ordered LiTa0.75Nb0.25O3 (space group No. 146), Co replacing Li, 3a site (0, 0, 0.75), most favorable growth conditions for the defect; r2SCAN with HSE06 band edges (remark: further charges may be stable); defect formation energy E^f for a mid-gap Fermi level: -0.64 eV
β-LiAsSe2, H in an interstitial position, under the most favorable growth conditions for the defect; r2SCAN with HSE06 band edges; defect formation energy E^f for a mid-gap Fermi level: 1.04 eV
In2Ba4Te2Se5 (space group No. 127), Sn replacing In, under the most favorable growth conditions for the defect; r2SCAN+rVV10 with HSE06 band edges; defect formation energy E^f for a mid-gap Fermi level: 0.48 eV
monoclinic copper germanium sulfide (space group No. 9), Al replacing Ge, under the most favorable growth conditions for the defect; r2SCAN with HSE06 band edges; defect formation energy E^f for a mid-gap Fermi level: 0.25 eV